Calculated properties

CuAu-ordered Ga2SbAs [P-4m2] by DFT-PBE → alloy formation enthalpy from the F-43m parent compounds GaSb and GaAs 28.13 meV atom⁻¹